CaRh (Cmcm), element: Rh / r2SCAN, with a core hole / mean EB(Rh 3d5/2) with the core hole included: 306.25 eV / range of Rh 3d5/2 core-level binding energies across sites: 0.05 eV